Simulation summary

Calculations on Ta2O5 (space group Pbam) with SevenNet-l3i5 (machine-learned potential) yield an energy relative to the I4/mmm phase of -56.75 meV per atom. Calculations on NaAgO (space group F-43m) with LDA yield an energy relative to the I4/mmm phase of 281.1 meV per atom. Calculations on Nb2O5 (space group Pmmn) with r2SCAN yield an energy relative to the I4/mmm phase of -157.0 meV per atom. With PW91, we obtain for Cu (space group Fm-3m) (remark: doubtful: it includes the strain energy of another functional's geometry) an energy relative to the I4/mmm phase of -39.31 meV per atom. With RPBE, we obtain for Mg2SiO4 (space group P63mc) (remark: doubtful: it includes the strain energy of another functional's geometry) an energy relative to the I4/mmm phase of 33.63 meV per atom. With rSCAN, we obtain for HgI (space group F-43m) (remark: doubtful: it includes the strain energy of another functional's geometry) an energy relative to the I4/mmm phase of 371.9 meV per atom. Calculations on fluorite SiO2 with MACE-MPA-0 (machine-learned potential) yield an energy relative to the I4/mmm phase of 1150 meV per atom. With SevenNet-l3i5 (machine-learned potential), we obtain for VO2 (space group I41/amd) an energy relative to the I4/mmm phase of -105.9 meV per atom. With LAK, we obtain for CuF (space group F-43m) (remark: doubtful: it includes the strain energy of another functional's geometry) an energy relative to the I4/mmm phase of 36.47 meV per atom. With PET-OMat-S (machine-learned potential), we obtain for CaC2 (space group P-1) (started as P-1 (form 1)) an energy relative to the I4/mmm phase of -2.12 meV per atom.